Within DFT-r2SCAN, Y_Hf-Nb_Hf in monoclinic hafnium(IV) oxide (charge 0, atom: Nb with 7 O at 1.89 to 2.25 Å, part of the defect) is found to have a ground-state Bader charge of Nb of 2.82 e.
Nb adatom on free-standing O-doped 1H-WS2 monolayer (one upper-face S replaced by O) (where the adatom comes to rest after approaching the upper face) was studied in r2SCAN+rVV10, where its Bader effective charge of Nb, positive for electron loss equals 1.28 e, its Hirshfeld spin moment of Nb equals 1.67 μ_B, its spin moment of the whole cell (N↑ − N↓) equals 3 μ_B, its d_min(Nb–O) equals 1.90 angstrom, its d_min(Nb–S) equals 2.48 angstrom and its d_min(Nb–W) equals 2.62 angstrom.